Relaxed structures from a DFT study of an O vacancy near the interface of SiO2 on the polar faces of Al0.25Ga0.75N

They can include metastable forms and reference structures, such as a clean host or a free molecule. Learned potentials proposed many of the starting structures, and made any amorphous part.

A reaction's end (Al20Ga59H8N75O73Si33), relaxed in r2SCAN:
268
Lattice="11.4786 0 0 -0.4415 11.4701 0 0.8757 -0.6175 24.9292" pbc="T T T"
N 2.269 8.846 0.446
N 8.469 7.188 0.498
N 4.593 11.062 0.571
N 9.37 4.164 0.674
N 6.214 4.904 0.738
N 3.267 5.726 0.708
N 0.129 6.454 0.69
N 5.399 7.935 0.674
N 1.001 3.402 0.837
N 10.723 9.568 0.836
N 7.753 10.326 0.824
N 1.845 0.421 0.862
N 10.342 1.141 0.921
N 7.19 1.909 0.855
N 4.096 2.706 0.947
Ga 8 5.414 1.249
Ga 10.264 7.718 1.229
Ga 4.066 9.301 1.205
Ga 6.76 0.088 1.332
Ga 3.713 0.853 1.294
Ga 11.121 4.707 1.325
Ga 1.889 7.035 1.257
Ga 7.188 8.521 1.301
Al 1.018 10.073 1.277
Al 0.561 1.665 1.45
Ga 8.976 2.399 1.39
Ga 2.751 3.986 1.416
Al 4.989 6.181 1.369
Al 9.452 10.861 1.42
Ga 5.876 3.177 1.487
N 7.991 5.456 3.234
N 1.933 7.019 3.246
N 10.236 7.726 3.207
N 7.115 8.491 3.247
N 4.065 9.23 3.208
N 1.06 9.989 3.193
N 6.73 0.096 3.283
N 3.685 0.862 3.272
N 0.587 1.656 3.313
N 8.928 2.416 3.332
N 2.767 4.01 3.349
N 11.129 4.7 3.271
N 4.965 6.226 3.271
N 9.401 10.801 3.293
N 5.866 3.216 3.399
Ga 10.738 9.509 3.849
Ga 1.908 0.335 3.865
Ga 10.277 1.134 3.903
Ga 4.078 2.664 3.931
Ga 0.992 3.451 3.934
Ga 9.351 4.22 3.909
Al 6.275 4.982 3.915
Al 3.22 5.757 3.906
Ga 0.127 6.488 3.866
Ga 8.47 7.229 3.878
Al 5.38 7.995 3.86
Al 2.341 8.765 3.87
Ga 7.614 10.282 3.896
Ga 4.529 11.026 3.902
Ga 7.162 1.882 3.951
N 1.883 0.341 5.813
N 10.256 1.124 5.833
N 6.27 4.978 5.812
N 3.181 5.764 5.813
N 0.144 6.457 5.843
N 8.465 7.25 5.828
N 5.359 8.033 5.774
N 2.355 8.741 5.799
N 10.718 9.517 5.798
N 7.56 10.315 5.849
N 7.13 1.847 5.887
N 4.06 2.661 5.87
N 0.949 3.461 5.864
N 9.395 4.227 5.855
N 4.541 11.011 5.869
Ga 0.553 1.639 6.426
Ga 8.92 2.413 6.429
Al 11.133 4.705 6.446
Al 1.881 6.992 6.428
Ga 10.246 7.737 6.428
Al 4.086 9.261 6.449
Ga 1.005 10.024 6.431
Ga 9.364 10.793 6.407
Al 6.704 0.095 6.464
Ga 3.651 0.853 6.458
Ga 5.837 3.192 6.491
Ga 2.734 3.965 6.462
Ga 8.027 5.467 6.503
Ga 4.959 6.253 6.504
Ga 7.122 8.512 6.481
N 8.906 2.405 8.344
N 11.129 4.675 8.333
N 1.882 6.978 8.343
N 9.349 10.783 8.34
N 6.686 0.112 8.356
N 3.604 0.898 8.406
N 0.567 1.599 8.358
N 2.759 3.924 8.407
N 10.206 7.748 8.369
N 7.075 8.483 8.447
N 4.113 9.236 8.371
N 0.995 10.071 8.409
N 5.797 3.229 8.45
N 7.977 5.442 8.454
N 5.003 6.249 8.501
Al 1.868 0.384 8.944
Ga 10.233 1.12 8.918
Ga 0.065 6.47 8.937
Ga 7.148 1.906 9.011
Al 4.055 2.67 8.977
Ga 0.973 3.392 9.026
Ga 9.356 4.171 9.013
Ga 2.337 8.764 8.956
Ga 10.659 9.522 8.976
Ga 7.572 10.291 8.983
Ga 4.488 11.057 9.029
Al 6.268 4.955 9.132
Ga 3.221 5.691 9.056
Ga 8.448 7.232 9.091
Al 5.368 8.012 9.151
N 1.832 0.382 10.836
N 10.206 1.135 10.817
N 4.021 2.689 10.832
N 7.207 1.906 10.947
N 9.379 4.105 10.931
N 11.578 6.501 10.857
N 7.59 10.301 10.906
N 0.935 3.294 10.976
N 8.474 7.23 11.031
N 2.294 8.735 10.981
N 10.655 9.549 10.964
N 4.438 11.044 10.991
N 6.277 4.943 11.086
N 3.149 5.737 11.053
N 5.3 8.077 11.125
Al 1.811 6.966 11.244
Ga 0.96 10.073 11.256
Ga 9.33 10.854 11.444
Ga 6.688 0.137 11.538
Ga 3.612 0.949 11.487
Al 0.45 1.515 11.509
Al 8.953 2.367 11.548
Ga 11.15 4.671 11.502
Ga 5.793 3.101 11.576
Ga 2.691 3.884 11.671
Ga 8.121 5.407 11.69
Ga 10.248 7.732 11.723
Ga 7.165 8.536 11.673
Al 3.969 9.356 11.745
Ga 4.949 6.225 11.809
O 11.567 0.805 13.073
O 5.387 2.179 13.113
O 9.248 2.102 13.243
H 2.718 3.791 13.194
O 11.419 5.138 13.232
H 10.499 7.889 13.227
O 6.76 -0.251 13.287
O 2.988 0.793 13.335
O 8.732 5.278 13.397
O 7.51 8.837 13.446
O 3.311 9.694 13.387
H 3.251 -0.114 13.625
O 5.066 6.083 13.637
O 8.936 11.027 13.837
Si 10.217 1.024 13.951
H 3.179 1.473 14.025
Si 7.396 10.317 14.064
Si 10.134 5.221 14.192
Si 5.372 2.299 14.707
O 6.501 3.411 15.038
Si 3.487 9.377 15.007
O 3.819 2.712 15.109
Si 4.388 6.324 15.081
O 3.749 7.8 15.116
O 10.254 3.966 15.207
O 10.207 6.512 15.202
O 3.143 5.268 15.254
O 10.722 1.443 15.434
O 5.552 0.91 15.514
O 6.76 10.306 15.57
O 1.284 3.241 15.651
Si 2.807 3.784 15.814
O 2.103 9.601 15.89
Si 5.208 10.786 15.863
Si 11.192 2.92 15.97
O 7.962 5.473 16.067
Si 7.324 3.974 16.298
O 5.364 6.297 16.404
Si 9.119 6.616 16.376
O 8.775 8.211 16.565
O 11.062 9.631 16.634
O 8.362 2.861 16.828
Si 1.116 9.424 17.18
O 3.147 3.812 17.375
Si 9.619 9.363 17.355
O 4.839 10.567 17.424
O 6.224 4.108 17.487
O 10.843 2.99 17.566
O 8.717 10.698 17.609
Si 5.818 5.636 17.834
O 9.687 6.178 17.831
O 1.212 7.978 17.96
Si 9.318 2.874 18.146
O 1.495 10.59 18.264
O 7.131 6.221 18.634
Si 3.252 4.626 18.753
O 4.545 5.61 18.816
O 1.96 5.578 18.933
O 10.038 8.897 18.856
Si 5.449 -0.421 18.955
Si 8.583 -0.013 18.952
O 9.134 1.501 18.958
Si 8.659 5.721 19.003
O 6.995 -0.016 19.098
O 8.852 4.107 19.108
O 4.572 0.928 19.188
Si 1.525 7.09 19.304
Si 1.734 -0.35 19.791
O 3.426 3.446 19.821
O 4.563 9.776 19.879
O 2.151 1.196 20.003
O 2.761 7.817 20.049
Si 3.628 1.878 20.118
Si 10.051 9.812 20.203
O 11.234 10.905 20.216
O 11.751 6.878 20.341
O 8.689 10.662 20.26
O 9.104 6.431 20.374
Si 3.358 9.14 20.761
O 2.196 10.265 20.821
Si 10.361 7.112 21.13
O 10.195 8.705 21.351
O 4.343 1.943 21.558
O 5.8 -0.225 22.079
O 3.679 8.718 22.305
Si 5.25 1.173 22.622
O 10.216 6.481 22.656
O 6.182 8.637 23.139
O 5.341 4.188 23.226
O 1.565 7.315 23.219
O 11.495 4.239 23.282
O 2.742 4.719 23.325
O 6.443 1.945 23.409
O 10.166 1.913 23.375
O 8.776 4.118 23.359
O 7.421 6.264 23.388
O 1.536 0.894 23.487
O 4.69 6.611 23.522
O 8.755 8.339 23.535
Ga 6.005 10.369 23.512
O 8.189 -0.554 23.553
Si 2.682 8.399 23.562
O 10.326 10.363 23.612
O 4.123 0.629 23.74
Ga 7.014 3.736 23.724
Ga 1.17 5.578 23.664
Si 8.979 6.758 23.683
O 1.955 9.868 23.675
Si 10.195 3.46 23.785
Si 4.194 5.085 23.832
Si 6.159 7.237 23.822
Ga 11.267 0.605 23.867
Si 2.693 -0.052 24.03
Si 8.851 9.865 23.982
H 1.904 2.773 24.741
H 11.547 9.042 24.744
H 8.022 1.267 24.759
H 5.07 2.141 24.864

A reaction's end (Al20Ga59H8N75O73Si33), relaxed in r2SCAN:
268
Lattice="11.4786 0 0 -0.4415 11.4701 0 0.8757 -0.6175 24.9292" pbc="T T T"
N 2.264 8.846 0.435
N 8.46 7.187 0.501
N 4.587 11.061 0.566
N 9.364 4.162 0.667
N 6.207 4.899 0.731
N 3.262 5.723 0.701
N 0.123 6.452 0.683
N 5.392 7.934 0.669
N 7.184 1.908 0.849
N 0.995 3.399 0.83
N 10.717 9.567 0.83
N 7.746 10.327 0.823
N 1.838 0.417 0.852
N 10.336 1.14 0.917
N 4.091 2.702 0.937
Ga 7.993 5.41 1.249
Ga 10.258 7.717 1.228
Ga 4.06 9.299 1.203
Ga 6.754 0.089 1.334
Ga 3.706 0.851 1.292
Ga 11.115 4.705 1.322
Ga 1.884 7.033 1.252
Ga 7.18 8.522 1.304
Al 1.012 10.069 1.273
Al 0.555 1.663 1.447
Ga 8.97 2.398 1.39
Ga 2.746 3.982 1.411
Al 4.983 6.178 1.366
Al 9.446 10.86 1.419
Ga 5.869 3.174 1.484
N 7.985 5.452 3.231
N 1.928 7.016 3.239
N 10.229 7.724 3.202
N 7.109 8.49 3.246
N 4.06 9.228 3.202
N 1.054 9.987 3.187
N 6.724 0.096 3.281
N 3.679 0.86 3.264
N 0.58 1.654 3.308
N 8.92 2.413 3.331
N 2.762 4.005 3.342
N 11.123 4.697 3.266
N 4.96 6.222 3.267
N 9.394 10.8 3.289
N 5.86 3.212 3.394
Ga 10.731 9.507 3.846
Ga 1.903 0.334 3.861
Ga 10.271 1.133 3.904
Ga 4.073 2.661 3.931
Ga 0.987 3.448 3.932
Ga 9.345 4.216 3.91
Al 6.269 4.977 3.916
Al 3.215 5.752 3.902
Ga 0.121 6.485 3.862
Ga 8.464 7.225 3.876
Al 5.374 7.991 3.858
Al 2.336 8.762 3.866
Ga 7.608 10.281 3.898
Ga 4.523 11.024 3.9
Ga 7.155 1.881 3.956
N 1.878 0.343 5.805
N 10.25 1.122 5.833
N 6.265 4.969 5.812
N 3.176 5.756 5.807
N 0.137 6.454 5.836
N 8.46 7.244 5.825
N 5.354 8.028 5.769
N 2.35 8.737 5.792
N 10.709 9.515 5.793
N 7.554 10.314 5.849
N 7.123 1.845 5.892
N 4.056 2.656 5.867
N 0.945 3.46 5.861
N 9.388 4.223 5.855
N 4.536 11.007 5.861
Ga 0.549 1.638 6.426
Ga 8.914 2.409 6.435
Al 11.127 4.702 6.444
Al 1.876 6.986 6.419
Ga 10.241 7.735 6.425
Al 4.082 9.259 6.445
Ga 0.998 10.025 6.422
Ga 9.358 10.792 6.411
Al 6.694 0.091 6.469
Ga 3.647 0.848 6.461
Ga 5.827 3.188 6.505
Ga 2.733 3.957 6.468
Ga 8.019 5.462 6.507
Ga 4.953 6.246 6.499
Ga 7.119 8.509 6.476
N 11.12 4.675 8.33
N 1.877 6.967 8.329
N 9.342 10.783 8.345
N 6.673 0.107 8.36
N 3.602 0.886 8.401
N 0.561 1.602 8.355
N 8.902 2.401 8.351
N 2.762 3.912 8.412
N 10.202 7.747 8.366
N 7.076 8.479 8.438
N 4.111 9.231 8.362
N 0.987 10.076 8.388
N 5.785 3.222 8.467
N 7.968 5.438 8.459
N 4.999 6.24 8.49
Al 1.869 0.388 8.947
Ga 10.232 1.12 8.923
Ga 0.062 6.469 8.932
Ga 2.325 8.764 8.923
Ga 7.141 1.898 9.015
Al 4.043 2.643 9.013
Ga 0.971 3.397 9.023
Ga 9.351 4.17 9.019
Ga 10.662 9.523 8.972
Ga 7.56 10.29 8.981
Al 6.258 4.951 9.142
Ga 3.219 5.684 9.053
Ga 8.446 7.23 9.089
Al 5.369 8.001 9.13
Ga 4.473 11.052 9.056
N 1.815 0.394 10.819
N 10.206 1.133 10.83
N 7.203 1.897 10.949
N 4.004 2.636 10.865
N 9.373 4.108 10.939
N 11.575 6.501 10.852
N 2.276 8.735 10.913
N 7.58 10.301 10.908
N 0.932 3.312 10.969
N 3.147 5.735 11.049
N 8.476 7.23 11.032
N 10.662 9.55 10.962
N 4.433 11.008 11.018
N 6.264 4.945 11.108
N 5.317 8.05 11.09
Al 1.811 6.97 11.224
Ga 0.974 10.093 11.247
Ga 9.326 10.845 11.418
Ga 6.665 0.131 11.541
Al 0.459 1.536 11.48
Al 8.945 2.367 11.55
Ga 11.149 4.678 11.506
Ga 5.775 3.088 11.564
Ga 3.591 0.894 11.667
Ga 2.697 3.865 11.679
Ga 8.116 5.409 11.698
Ga 10.255 7.735 11.716
Ga 7.164 8.531 11.66
Al 3.962 9.285 11.681
Ga 4.93 6.232 11.82
O 11.653 0.928 13.103
O 5.421 2.21 13.127
O 9.265 2.13 13.245
H 2.712 3.831 13.207
O 11.411 5.163 13.236
H 10.503 7.897 13.221
O 6.8 -0.196 13.313
O 3.297 9.152 13.323
O 3.166 0.447 13.387
O 8.727 5.319 13.411
O 7.529 8.872 13.437
H 2.315 0.802 13.67
O 4.963 6.261 13.672
O 9.006 11.055 13.789
Si 10.265 1.078 13.937
Si 7.466 10.362 14.019
Si 10.13 5.249 14.2
Si 5.36 2.423 14.696
Si 3.233 9.179 14.903
O 6.519 3.524 15.011
H 4.329 10.342 15.069
O 3.885 2.867 15.168
O 10.251 3.991 15.215
Si 4.387 6.36 15.17
O 10.214 6.536 15.223
O 3.09 5.369 15.318
O 10.73 1.466 15.441
O 3.854 7.867 15.519
O 5.707 1.105 15.608
O 1.284 3.283 15.641
O 6.869 10.381 15.566
Si 2.798 3.849 15.83
O 1.979 9.586 15.826
Si 5.456 11.046 15.948
Si 11.202 2.949 15.968
O 7.993 5.474 16.114
Si 7.34 3.981 16.308
O 5.425 6.2 16.422
Si 9.13 6.626 16.401
O 8.736 8.214 16.581
O 11.001 9.647 16.649
O 8.376 2.85 16.817
Si 1.045 9.418 17.183
O 3.091 3.841 17.403
Si 9.564 9.367 17.377
O 4.883 10.611 17.372
O 6.268 4.063 17.537
O 10.856 3.004 17.567
O 8.672 10.707 17.634
Si 5.84 5.586 17.877
O 9.704 6.218 17.864
O 1.165 7.974 17.947
Si 9.331 2.882 18.138
O 1.487 10.583 18.237
O 7.137 6.205 18.673
Si 3.235 4.64 18.777
O 4.549 5.597 18.837
Si 5.439 -0.396 18.944
O 9.991 8.903 18.874
Si 8.575 0.013 18.98
O 9.143 1.516 18.967
O 1.95 5.597 18.965
Si 8.674 5.726 19.022
O 6.98 0.022 19.096
O 4.542 0.937 19.145
O 8.875 4.114 19.102
Si 1.503 7.107 19.306
Si 1.722 -0.342 19.767
O 3.409 3.455 19.841
O 4.548 9.787 19.83
O 2.129 1.206 19.964
O 2.746 7.854 20.012
Si 3.607 1.883 20.101
Si 10.029 9.82 20.218
O 11.226 10.899 20.191
O 8.674 10.686 20.285
O 9.107 6.427 20.401
O 11.742 6.911 20.354
Si 3.352 9.159 20.743
O 2.201 10.295 20.8
Si 10.354 7.125 21.152
O 10.178 8.719 21.366
O 4.335 1.914 21.532
O 5.791 -0.241 22.07
O 3.672 8.72 22.278
Si 5.243 1.161 22.609
O 10.22 6.494 22.676
O 6.168 8.634 23.132
O 5.335 4.186 23.217
O 1.572 7.309 23.202
O 11.487 4.24 23.273
O 2.737 4.714 23.319
O 6.435 1.94 23.386
O 10.162 1.913 23.366
O 8.768 4.114 23.35
O 7.416 6.263 23.385
O 8.182 -0.556 23.545
O 1.528 0.888 23.474
O 4.682 6.61 23.514
O 8.74 8.339 23.537
Si 2.683 8.396 23.549
Ga 5.998 10.366 23.514
O 10.317 10.364 23.607
O 4.115 0.628 23.728
Ga 7.007 3.731 23.718
Ga 1.165 5.575 23.661
Si 8.97 6.759 23.692
O 1.955 9.865 23.655
Si 10.188 3.459 23.779
Si 4.188 5.082 23.827
Si 6.151 7.235 23.819
Ga 11.26 0.605 23.868
Si 2.686 -0.055 24.022
Si 8.843 9.866 23.982
H 1.898 2.771 24.734
H 11.539 9.041 24.738
H 8.018 1.264 24.753
H 5.063 2.136 24.854

A reaction's end (Al20Ga59H8N75O73Si33), relaxed in r2SCAN:
268
Lattice="11.4786 0 0 -0.4415 11.4701 0 0.8757 -0.6175 24.9292" pbc="T T T"
N 2.27 8.848 0.444
N 8.47 7.188 0.497
N 4.593 11.063 0.573
N 9.37 4.164 0.675
N 6.214 4.903 0.738
N 3.267 5.727 0.708
N 0.129 6.454 0.691
N 5.4 7.935 0.674
N 1.001 3.402 0.839
N 10.723 9.569 0.837
N 7.753 10.326 0.826
N 1.845 0.422 0.862
N 10.342 1.141 0.923
N 7.19 1.909 0.857
N 4.097 2.706 0.948
Ga 8 5.414 1.249
Ga 10.264 7.719 1.229
Ga 4.066 9.301 1.205
Ga 6.761 0.089 1.334
Ga 3.713 0.854 1.295
Ga 11.121 4.707 1.326
Ga 1.889 7.037 1.256
Ga 7.189 8.521 1.301
Al 1.018 10.073 1.276
Ga 8.976 2.399 1.393
Ga 2.751 3.986 1.417
Al 4.989 6.181 1.369
Al 9.452 10.861 1.422
Al 0.561 1.665 1.451
Ga 5.876 3.177 1.488
N 7.99 5.455 3.235
N 1.933 7.02 3.246
N 10.234 7.727 3.206
N 7.114 8.492 3.248
N 4.065 9.231 3.208
N 1.06 9.99 3.194
N 6.729 0.097 3.285
N 3.683 0.862 3.273
N 0.586 1.655 3.315
N 8.926 2.415 3.336
N 11.128 4.699 3.272
N 4.965 6.225 3.272
N 9.4 10.802 3.296
N 5.865 3.215 3.4
N 2.766 4.009 3.35
Ga 10.737 9.509 3.849
Ga 1.907 0.335 3.867
Ga 10.277 1.135 3.906
Ga 4.078 2.664 3.933
Ga 0.991 3.449 3.936
Ga 9.349 4.219 3.911
Al 6.274 4.981 3.916
Al 3.22 5.756 3.904
Ga 0.126 6.488 3.864
Ga 8.469 7.228 3.877
Al 5.378 7.995 3.859
Al 2.341 8.766 3.87
Ga 7.612 10.283 3.898
Ga 4.528 11.027 3.903
Ga 7.16 1.882 3.956
N 1.881 0.343 5.816
N 10.256 1.125 5.839
N 6.269 4.975 5.814
N 3.18 5.762 5.811
N 0.141 6.457 5.84
N 8.464 7.247 5.828
N 5.357 8.033 5.774
N 2.354 8.742 5.8
N 10.716 9.517 5.8
N 7.129 1.848 5.894
N 4.059 2.659 5.872
N 0.948 3.459 5.868
N 9.391 4.225 5.859
N 7.557 10.317 5.853
N 4.539 11.012 5.869
Ga 0.553 1.637 6.435
Ga 8.918 2.411 6.435
Al 11.131 4.705 6.444
Al 1.879 6.991 6.421
Ga 10.244 7.736 6.426
Ga 1.003 10.025 6.433
Ga 9.362 10.793 6.409
Al 6.699 0.096 6.471
Ga 3.649 0.852 6.463
Ga 5.834 3.192 6.498
Ga 2.735 3.964 6.462
Ga 8.023 5.466 6.505
Ga 4.957 6.252 6.502
Ga 7.121 8.511 6.478
Al 4.085 9.264 6.45
N 11.124 4.678 8.331
N 1.879 6.975 8.332
N 9.345 10.783 8.343
N 6.676 0.116 8.364
N 3.601 0.896 8.411
N 0.566 1.596 8.372
N 8.906 2.4 8.354
N 2.761 3.923 8.406
N 10.203 7.748 8.369
N 7.076 8.481 8.441
N 4.114 9.242 8.372
N 0.991 10.074 8.412
N 5.79 3.228 8.46
N 7.971 5.44 8.458
N 5.002 6.248 8.496
Ga 10.229 1.114 8.927
Ga 0.065 6.473 8.934
Ga 2.336 8.761 8.942
Al 1.874 0.383 8.957
Ga 7.144 1.909 9.018
Al 4.048 2.664 8.992
Ga 0.974 3.401 9.016
Ga 9.354 4.172 9.014
Ga 3.22 5.694 9.05
Ga 10.655 9.521 8.976
Ga 7.563 10.29 8.975
Al 6.261 4.954 9.141
Ga 8.445 7.231 9.09
Al 5.369 8.011 9.143
Ga 4.478 11.063 9.052
N 10.204 1.119 10.838
N 4.004 2.676 10.846
N 1.833 0.376 10.856
N 9.377 4.104 10.93
N 11.576 6.503 10.853
N 2.293 8.729 10.948
N 7.576 10.3 10.895
N 7.205 1.915 10.958
N 0.934 3.307 10.965
N 3.149 5.743 11.041
N 8.47 7.228 11.033
N 10.652 9.547 10.967
N 4.428 11.049 11.024
N 6.266 4.94 11.103
N 5.308 8.072 11.105
Al 1.811 6.968 11.24
Ga 0.967 10.057 11.237
Ga 9.311 10.833 11.448
Ga 6.683 0.139 11.535
Al 0.447 1.538 11.463
Ga 11.147 4.678 11.498
Ga 3.601 0.946 11.585
Al 8.953 2.37 11.554
Ga 5.774 3.091 11.582
Ga 2.691 3.894 11.668
Ga 8.116 5.405 11.693
Ga 10.246 7.728 11.724
Ga 7.16 8.536 11.665
Al 3.968 9.332 11.735
Ga 4.938 6.237 11.814
O 11.682 0.908 13.107
O 5.316 2.143 13.11
O 9.313 2.127 13.241
H 2.71 3.875 13.195
O 11.424 5.14 13.227
H 10.495 7.885 13.227
O 6.856 -0.141 13.294
O 2.824 0.968 13.406
O 8.738 5.274 13.396
O 7.533 8.888 13.424
O 3.341 9.529 13.356
H 1.836 0.859 13.489
O 5.019 6.172 13.648
O 9.015 11.045 13.8
Si 10.273 1.054 13.953
H 3.104 1.679 14.035
Si 7.435 10.362 14.057
Si 10.141 5.223 14.191
Si 5.37 2.299 14.707
O 6.526 3.401 14.997
Si 3.476 9.406 14.981
O 3.838 2.768 15.116
Si 4.377 6.376 15.117
O 10.27 3.969 15.208
O 10.214 6.513 15.199
O 3.13 5.313 15.28
O 3.767 7.848 15.281
O 10.761 1.448 15.444
O 5.564 0.935 15.537
O 1.301 3.254 15.648
O 6.776 10.336 15.55
Si 2.817 3.824 15.828
Si 5.208 10.8 15.842
O 2.082 9.647 15.858
Si 11.212 2.936 15.98
O 7.975 5.462 16.056
Si 7.335 3.963 16.275
O 5.392 6.271 16.404
Si 9.125 6.609 16.373
O 8.776 8.202 16.565
O 11.056 9.636 16.629
O 8.38 2.857 16.811
Si 1.119 9.44 17.159
O 3.148 3.819 17.387
Si 9.618 9.357 17.352
O 4.853 10.565 17.407
O 6.235 4.085 17.466
O 10.857 2.998 17.57
O 8.71 10.689 17.604
Si 5.833 5.612 17.832
O 9.698 6.167 17.826
O 1.22 7.993 17.946
Si 9.325 2.869 18.138
O 1.491 10.601 18.254
O 7.144 6.198 18.632
Si 3.257 4.633 18.765
O 4.566 5.595 18.823
Si 5.448 -0.414 18.936
Si 8.58 -0.016 18.944
O 9.145 1.494 18.944
O 1.971 5.593 18.931
O 10.037 8.894 18.854
Si 8.673 5.709 19.001
O 6.993 -0.002 19.093
O 8.861 4.095 19.106
O 4.566 0.934 19.169
Si 1.531 7.108 19.291
Si 1.731 -0.347 19.784
O 3.417 3.449 19.832
O 4.564 9.791 19.871
O 2.148 1.198 20.001
O 2.77 7.828 20.038
Si 3.626 1.878 20.111
Si 10.048 9.811 20.198
O 11.232 10.905 20.211
O 11.758 6.896 20.333
O 8.685 10.66 20.253
O 9.117 6.422 20.37
Si 3.362 9.15 20.754
O 2.194 10.269 20.815
Si 10.367 7.116 21.125
O 10.189 8.707 21.349
O 4.35 1.937 21.548
O 5.801 -0.228 22.083
O 3.679 8.722 22.298
Si 5.252 1.172 22.619
O 10.221 6.485 22.653
O 6.182 8.637 23.142
O 5.34 4.188 23.227
O 1.568 7.316 23.217
O 11.495 4.24 23.285
O 2.742 4.72 23.326
O 6.444 1.945 23.406
O 10.165 1.914 23.377
O 8.777 4.119 23.36
O 7.423 6.265 23.386
O 1.535 0.896 23.489
O 4.691 6.612 23.521
O 8.756 8.339 23.537
Ga 6.006 10.369 23.515
O 8.19 -0.554 23.556
Si 2.685 8.401 23.557
O 10.327 10.363 23.614
O 4.122 0.634 23.738
Ga 7.014 3.735 23.723
Ga 1.17 5.58 23.664
Si 8.982 6.758 23.681
O 1.957 9.87 23.673
Si 10.195 3.46 23.786
Si 4.194 5.086 23.832
Si 6.16 7.237 23.822
Ga 11.267 0.605 23.869
Si 2.693 -0.05 24.03
Si 8.852 9.865 23.983
H 1.903 2.772 24.742
H 11.546 9.044 24.745
H 8.023 1.267 24.76
H 5.069 2.139 24.864
